Computed values

crystal  symmetry  system  theory  CBM depth below vacuum [eV]
tetragonal LaCuOSe(100)  P4/nmm, No. 129  8.1 Å film  rVV10  2.54
CdHgTe2  -  (11-20) film, about 7 Å thick ({110} on the underlying cubic axes), with S for the outermost Te  PBEsol  5.04